Computed values

When copper impurity atoms dissolved in RuSi [Pm-3m, No. 221] (rich limits set by the pure elements or spontaneous vacancies, ignoring other compounds) is calculated with optB86b-vdW on r2SCAN geometries (remark: the same calculation in r2SCAN missed its lab check; this route is in doubt), the equilibrium activation energy of diffusion by Ru vacancies, from its most stable site (Ru-rich) is 6.37 eV and the equilibrium activation energy of diffusion by Ru vacancies, from its most stable site (Si-rich) is 4.56 eV.

When dissolved Ca in Ru2Al3 [I4/mmm] (rich limits set by the pure elements or spontaneous vacancies, ignoring other compounds) is calculated with RPBE on r2SCAN geometries (remark: the same calculation in r2SCAN missed its lab check), the equilibrium activation energy of diffusion by Ru vacancies, from its most stable site (Ru-rich) is 6.17 eV and the equilibrium activation energy of diffusion by Ru vacancies, from its most stable site (Al-rich) is 2.76 eV.